DFT results

Crystal  Symmetry  System  Method  Remark  Electron affinity (EA) [eV]
orthorhombic Au1 Na1 O2(1 0 0)  Cmcm  7.2 Å film  LDA  -  4.31
monoclinic Ge5 Si1(1 1 0)  C2/m  7.6 Å film, hydrogen-capped  HSE06  -  2.76
In4AlN5  Cm  (010) surface, 6.9 Å film  TM  -  4.47
hexagonal Ca1 Hg1 O2(11-20)  P6_3/mmc  3.6 Å film  SOGGA  -  2.57
tetragonal Ag1 F1 Po1 Ra1(1 0 0)  P4/nmm  4.7 Å film  PBEsol  -  2.98
orthorhombic Au1 Rb1 Se1(1 0 0)  Cmcm  10.1 Å film  PBEsol  -  2.53
rhombohedral H1 Nb1 S2  R3m  2D form, 4 layers  r²SCAN+D3(BJ)  doubtful  4.38
rhombohedral ordered Mg0.5Cd0.5S0.5Te0.5(11-20)  R3m  4.3 Å film  HSE06  -  3.05